{"compound": "MnCr2TeO8", "space_group": "Cmmm", "system": "(100) surface, 9.5 Å film", "method": "r2SCAN+rVV10", "remark": "not the ground state", "γ_surf [J m-2]": 1.2}
{"compound": "Rb2Au2SeTe", "space_group": "Amm2", "system": "(010) surface, 10.5 Å film", "method": "HSEsol", "remark": "doubtful: it includes the strain energy of another functional's geometry", "γ_surf [J m-2]": 0.2}
{"compound": "GaV₂C MAX phase (10-10)", "system": "d_slab = 7.5 Å", "method": "r2SCAN", "γ_surf [J m-2]": 3.1}
{"compound": "Ir₈BaP₄ (110)", "space_group": "No. 87", "system": "d_slab = 22.0 Å", "method": "HSEsol", "remark": "doubtful: it includes the strain energy of another functional's geometry", "γ_surf [J m-2]": 2.2}
{"compound": "TiSc₂B₆ (10-10)", "space_group": "No. 191", "system": "d_slab = 4.6 Å", "method": "PBEsol", "γ_surf [J m-2]": 3.2}
{"compound": "InRu₂Ta (110)", "space_group": "No. 225", "system": "d_slab = 6.7 Å", "method": "PET-OMAD-S (machine-learned potential)", "γ_surf [J m-2]": 2.2}
{"compound": "δ-titanium hydride (111)", "space_group": "No. 225", "system": "d_slab = 7.6 Å", "method": "MACE-MPA-0 (machine-learned potential)", "γ_surf [J m-2]": 1.4}
{"compound": "neptunium monotelluride (NpTe)", "space_group": "No. 225", "system": "(110) facet, d_slab = 12.9 Å", "method": "MACE-MPA-0 (machine-learned potential)", "γ_surf [J m-2]": 0.8}
{"compound": "plutonium diantimonide (PuSb₂)", "space_group": "No. 64", "system": "(110) facet, d_slab = 8.6 Å", "method": "rVV10", "remark": "doubtful: it includes the strain energy of another functional's geometry", "γ_surf [J m-2]": 0.7}
{"compound": "Cu₂PtMn (100)", "space_group": "No. 139", "system": "d_slab = 3.7 Å", "method": "HSE06", "remark": "doubtful: it includes the strain energy of another functional's geometry", "γ_surf [J m-2]": 1.5}
{"compound": "strontium metavanadate (SrV₂O₆)", "space_group": "No. 12", "system": "(110) facet, d_slab = 6.7 Å", "method": "r2SCAN", "remark": "doubtful: the cells may differ in a second way, such as a distortion that only some of them made, so their differences needn't come from the stated change", "γ_surf [J m-2]": 0.3}
{"compound": "K2CuCoH6", "space_group": "P-3m1", "system": "(11-20) surface, 5.6 Å film", "method": "SevenNet-l3i5 (machine-learned potential)", "γ_surf [J m-2]": 0.3}
{"compound": "Ga₂MoTi₃ (110)", "space_group": "No. 123", "system": "d_slab = 11.3 Å", "method": "HSE06", "remark": "doubtful: it includes the strain energy of another functional's geometry", "γ_surf [J m-2]": 2.1}
{"compound": "Au₄Pd₃Y (100)", "space_group": "No. 71", "system": "d_slab = 5.9 Å", "method": "PET-OMat-S (machine-learned potential)", "γ_surf [J m-2]": 1.2}
{"compound": "CaV2Ga4", "space_group": "I4/mmm", "system": "(101) surface, 8.1 Å film", "method": "PET-OMAD-S (machine-learned potential)", "γ_surf [J m-2]": 1.5}
{"compound": "FeAs₄ (001)", "space_group": "No. 12", "system": "d_slab = 9.3 Å", "method": "rev-vdW-DF2", "remark": "doubtful: it includes the strain energy of another functional's geometry", "γ_surf [J m-2]": 1.3}